First-principles data

Sc2Ni2Ga3 in C2/m | DFT-r2SCAN | permittivity at 633 nm (ε1) 0.07 | permittivity at 633 nm (ε2) 16